First-principles data

monoclinic Ca₂BiNbO₆ [C2/m, no. 12] was studied in SevenNet-0 (machine-learned potential), where its E_form equals -2.46 eV/atom.